DFT results

| compound | symmetry | method | result |
|---|---|---|---|
| Sc₄GePSe₂ | #10 | r2SCAN | Bader volume averaged over Sc sites 11.2 Å³; Bader volume averaged over Ge sites 29.6 Å³; Bader volume averaged over P sites 28.3 Å³; Bader volume averaged over Se sites 29.6 Å³ |
| Na₈P₈O₂₄·6H₂O | #2 | r2SCAN | Bader volume averaged over Na sites 8.7 Å³; Bader volume averaged over H sites 2.2 Å³; Bader volume averaged over P sites 3.0 Å³; Bader volume averaged over O sites 18.0 Å³ |
| Sc₆Ge₂AsSe₃ | #12 | r2SCAN | Bader volume averaged over Sc sites 11.4 Å³; Bader volume averaged over Ge sites 30.4 Å³; Bader volume averaged over As sites 30.0 Å³; Bader volume averaged over Se sites 30.0 Å³ |
| Lu₂Pt | #62 | r2SCAN | Bader volume averaged over Lu sites 16.7 Å³; Bader volume averaged over Pt sites 35.9 Å³ |